Simulation summary

clean TiN(100), reaction TiI4 → TiI3* + I* at a full inhibitor layer of butanethiol (bound by BuSH → C4H9S* + ½ H2; 5.6 per nm²), less one molecule per cell,, 1.78 nm² cell, gas at 10 Pa | transition-state theory on rev-vdW-DF2//r2SCAN+rVV10 (remark: not checked against measurements; the inhibitors move aside, over an unknown barrier; the reference layer relaxed to a lower form; with estimated vibrations) | Arrhenius activation energy of the reaction from the adsorbed state (400 °C): 1.51 eV | log10 of the rate constant of the reaction from the adsorbed state in s⁻¹ (400 °C): 1.0 | log10 of the reverse rate constant in s⁻¹ (400 °C): 8.3 | log10 of the forward rate per site in s⁻¹, ignoring the reverse reaction (400 °C): -9.7
bare W(110), reaction Ru(tmm)(CO)3 → C7H5O3Ru* + H* (by C-H scission; Ru(tmm)(CO)3 = tricarbonyl(trimethylenemethane)ruthenium) at a full inhibitor layer of acetylacetone (enol) (bound by Hacac → C5H7O2* + ½ H2; 2.7 per nm²), 1.48 nm² cell, gas at 10 Pa | transition-state theory on rev-vdW-DF2//r2SCAN+rVV10 (remark: not checked against measurements; an unconfirmed saddle; the top may be a constrained point on the way into the layer; with estimated vibrations) | Arrhenius activation energy of the reaction from the adsorbed state (250 °C): 2.35 eV | log10 of the rate constant of the reaction from the adsorbed state in s⁻¹ (250 °C): -12.3 | log10 of the reverse rate constant in s⁻¹ (250 °C): 6.3 | log10 of the reaction probability per collision (250 °C): -27.2
amorphous MoO3 with 4.1 OH/nm² (model of the native oxide on Mo), reaction O-H* + Ru(EtCp)(NC4H4) → O-Ru(EtCp)* + pyrrole (Ru(EtCp)(NC4H4) = (ethylcyclopentadienyl)(pyrrolyl)ruthenium), 1.46 nm² cell, gas at 10 Pa | transition-state theory on rev-vdW-DF2//r2SCAN+rVV10 (remark: this method missed its lab check on sticking probabilities; an upper limit; from a constrained structure, not a true saddle; one patch of a glass that a learned potential made; with estimated vibrations) | Arrhenius activation energy of the reaction from the adsorbed state (250 °C): 0.50 eV | log10 of the rate constant of the reaction from the adsorbed state in s⁻¹ (250 °C): 7.9 | log10 of the reaction probability per collision (250 °C): 0.0
OH-covered m-HfO2(-111) (terminal hydroxyls: 2.3 nm⁻², bridging hydroxyls: 2.3 nm⁻²), reaction O-H* + HfCl4 → O-HfCl3* + HCl at a full inhibitor layer of butanethiol (bound by BuSH + OH* → C4H9S* + H2O; 3.8 per nm²), less one molecule per cell,, 1.31 nm² cell, gas at 10 Pa | transition-state theory on ωB97M-V//r2SCAN+rVV10 (remark: not checked against measurements; from a constrained structure, not a true saddle; with estimated vibrations) | Arrhenius activation energy of the reaction from the adsorbed state (250 °C): 0.81 eV | log10 of the rate constant of the reaction from the adsorbed state in s⁻¹ (250 °C): 5.3 | log10 of the reverse rate constant in s⁻¹ (250 °C): 12.4 | log10 of the reaction probability per collision (250 °C): 0.0
(101) face of α-cristobalite (SiO2) bearing 4.9 single silanol groups per square nanometer, reaction O-H* + Ru(PhEt)(Et-chd) → O-Ru(PhEt)(Et-chd·H)* (Ru(PhEt)(Et-chd) = (1-ethyl-1,4-cyclohexadiene)(ethylbenzene)ruthenium), 1.63 nm² cell, gas at 10 Pa | transition-state theory on ωB97M-V//r2SCAN+rVV10 (remark: r2SCAN+rVV10 missed its lab check on sticking probabilities; a lower path may exist) | Arrhenius activation energy of the reaction from the adsorbed state (250 °C): 1.00 eV | log10 of the rate constant of the reaction from the adsorbed state in s⁻¹ (250 °C): 2.9 | log10 of the reverse rate constant in s⁻¹ (250 °C): 8.6 | log10 of the forward rate per site in s⁻¹, ignoring the reverse reaction (250 °C): -2.5
Cu (111), bare, reaction [C4H9S]* + CoCp(CO)2 → [C4H9S]Co(C5H5)(CO)* + CO (CoCp(CO)2 = dicarbonyl(cyclopentadienyl)cobalt) at a full inhibitor layer of butanethiol (bound by BuSH → C4H9S* + ½ H2; 6.1 per nm²), less one molecule per cell,, 1.48 nm² cell, gas at 10 Pa | transition-state theory on rev-vdW-DF2//r2SCAN+rVV10 (remark: not checked against measurements; the top may be a constrained point on the way into the layer; with estimated vibrations) | Arrhenius activation energy of the reaction from the adsorbed state (250 °C): 2.19 eV | log10 of the rate constant of the reaction from the adsorbed state in s⁻¹ (250 °C): -8.5 | log10 of the reverse rate constant in s⁻¹ (250 °C): 11.4 | log10 of the reaction probability per collision (250 °C): -22.8
hydroxyl-covered hexagonal La2O3(0001) (OH coverage 10.0 nm⁻²), reaction Ru(tmm)(CO)3 → RuC7H6O3* (in which the surface's O-H bond parts; Ru(tmm)(CO)3 = tricarbonyl(trimethylenemethane)ruthenium), 1.20 nm² cell, gas at 10 Pa | transition-state theory on HSE06-D3(BJ)//r2SCAN+rVV10 (remark: r2SCAN+rVV10 missed its lab check on sticking probabilities; includes a rearrangement of the surface; the slab has a lower form; the surface has many forms, and lower ones may exist) | Arrhenius activation energy of the reaction from the adsorbed state (250 °C): 0.68 eV | log10 of the rate constant of the reaction from the adsorbed state in s⁻¹ (250 °C): 5.3 | log10 of the forward rate per site in s⁻¹, ignoring the reverse reaction (250 °C): 0.2
hydroxylated rutile SnO2(110), with 4.7 terminal OH and 4.7 bridging OH per nm², reaction O-H* + Ru(tmm)(CO)3 → O-Ru(CO)3(tmm·H)* (Ru(tmm)(CO)3 = tricarbonyl(trimethylenemethane)ruthenium) at a full inhibitor layer of (dimethylamino)trimethylsilane (bound by SiMe3(NMe2) + H* → SiC3H9* + C2H7N; 2.3 per nm²), less one molecule per cell,, 1.29 nm² cell, gas at 10 Pa | transition-state theory on optB88-vdW//r2SCAN+rVV10 (remark: not checked against measurements; sensitive to the slab's thickness; with estimated vibrations) | Arrhenius activation energy of the reaction from the adsorbed state (250 °C): 1.24 eV | log10 of the rate constant of the reaction from the adsorbed state in s⁻¹ (250 °C): 0.8 | log10 of the reverse rate constant in s⁻¹ (250 °C): 2.0 | log10 of the forward rate per site in s⁻¹, ignoring the reverse reaction (250 °C): -5.2
Cu2O(100) with 5.6 bridging OH per nm² (a model of copper's native oxide), carrying the product of O-H* + MoF6 → O-MoF5* + HF, reaction MoF5* + H2 → MoHF4* + HF, 1.43 nm² cell, gas at 10 Pa | transition-state theory on optB88-vdW//r2SCAN+rVV10 (remark: not checked against measurements; a lower path may exist; a spin crossing wasn't calculated; the precursor's own reaction is doubtful; the saddle covers only part of the step) | Arrhenius activation energy of the reaction from the adsorbed state (250 °C): 1.28 eV | log10 of the rate constant of the reaction from the adsorbed state in s⁻¹ (250 °C): -1.6 | log10 of the reverse rate constant in s⁻¹ (250 °C): 11.6 | log10 of the reaction probability per collision (250 °C): -17.3
amorphous Al2O3 with 7.2 F per nm², reaction F* + Hf(MeCp)2Me(OMe) → OMe* + Hf(MeCp)2MeF (Hf(MeCp)2Me(OMe) = methoxo(methyl)bis(methylcyclopentadienyl)hafnium), 2.22 nm² cell, gas at 10 Pa | transition-state theory on HSE06-D3(BJ)//r2SCAN+rVV10 (remark: r2SCAN+rVV10 missed its lab check on sticking probabilities; a higher saddle may lie on the way; one patch of a glass that a learned potential made; the slab has a lower form) | Arrhenius activation energy of the reaction from the adsorbed state (250 °C): 1.23 eV | log10 of the rate constant of the reaction from the adsorbed state in s⁻¹ (250 °C): 0.3 | log10 of the reverse rate constant in s⁻¹ (250 °C): 6.8 | log10 of the reaction probability per collision (250 °C): -0.2
Ru (0001), bare, reaction Ru(EtCp)2 → C14H17Ru* + H* (by C-H scission; Ru(EtCp)2 = bis(ethylcyclopentadienyl)ruthenium) at a full inhibitor layer of 1,3-diisopropylimidazol-2-ylidene (bound by IiPr → C9H15N2* + ½ H2; 1.9 per nm²), 1.57 nm² cell, gas at 10 Pa | transition-state theory on r2SCAN+rVV10 (remark: not checked against measurements; with estimated vibrations) | Arrhenius activation energy of the reaction from the adsorbed state (250 °C): 0.91 eV | log10 of the prefactor of the reaction from the adsorbed state in s⁻¹ (250 °C): 12.8 | log10 of the rate constant of the reaction from the adsorbed state in s⁻¹ (250 °C): 4.1 | log10 of the reverse rate constant in s⁻¹ (250 °C): 8.6 | log10 of the reaction probability per collision (250 °C): -8.8
GaN(0001) fully covered by OH and H2O in a 3:1 ratio, one per top Ga site, reaction O-H* + Hf(NMe2)4 → O-Hf(NMe2)3* + HNMe2 (with further changes of bonds; Hf(NMe2)4 = tetrakis(dimethylamido)hafnium), 1.05 nm² cell, gas at 10 Pa | transition-state theory on optB88-vdW//r2SCAN+rVV10 (remark: r2SCAN+rVV10 missed its lab check on sticking probabilities; a lower path may exist; a lower, reacted state exists; the polar slab has an unscreened field; the slab has a lower form) | Arrhenius activation energy of the reaction from the adsorbed state (250 °C): 0.26 eV | log10 of the rate constant of the reaction from the adsorbed state in s⁻¹ (250 °C): 10.2 | log10 of the reaction probability per collision (250 °C): -2.2